At the DFT-PBE level, SnGeSb2TeSe4 (Cm, monoclinic) shows a mean Te–neighbor distance (4 nearest neighbors) of 2.997 angstrom and a mean Se–neighbor distance (4 nearest neighbors) of 2.918 angstrom.
According to DFT-PBEsol, Cd4Zn2Te3S3 (C2) has a mean Te–neighbor distance (4 nearest neighbors) of 2.713 angstrom and a mean S–neighbor distance (4 nearest neighbors) of 2.502 angstrom.
At the DFT-PBEsol level, Ge2BiSbTe5 (Cm, monoclinic) shows a mean Te–neighbor distance (4 nearest neighbors) of 3.000 angstrom.
According to DFT-PBEsol, Zn4Te2SSe (Amm2) has a mean Te–neighbor distance (4 nearest neighbors) of 2.592 angstrom.